DFT results

At the r2SCAN+U level, monoclinic PbLaCoSbO6 in Pc shows a Sb NQCC (absolute value) of 9.53 MHz and a highest pure quadrupole resonance frequency of antimony of 2.65 MHz. According to r²SCAN, trigonal Ba3Lu2TcO9 in P-3m1 has a theoretical VBM–CBM gap of 0.00 eV. At the r²SCAN level, monoclinic AgMgPdF6 in C2/c shows a B_0 of 51 GPa. At the r²SCAN level, Ag2CuMgF6 in P21/c shows an energy separation to the next valence band of the same spin of 0.36 eV.